DFT results

Formula	Space group	Method	Result
LuAgO	P4/nmm, #129	SevenNet-l3i5 (machine-learned potential)	VRH shear modulus G 16.92 GPa; VRH-averaged elastic modulus E 47.55 GPa; elastic stiffness c11 101.3 GPa; elastic stiffness c12 91.06 GPa; elastic stiffness c13 66.74 GPa; elastic stiffness c33 105.2 GPa
AuCu2Zn	Pmmm	PET-MAD-S 1.6 (machine-learned potential)	VRH shear modulus G 40.16 GPa; VRH-averaged elastic modulus E 108.7 GPa; Poisson's ratio (Voigt–Reuss–Hill average) 0.354; longitudinal acoustic velocity (polycrystalline average) 3.860 km s⁻¹; transverse elastic wave velocity in the polycrystal 1.836 km s⁻¹; Debye characteristic temperature from elastic data 257.8 K